## cubic SrPd₃O₄ (Pm3̄n)
r2SCAN results
magnetic moment per atom: 0.00 Bohr magnetons per atom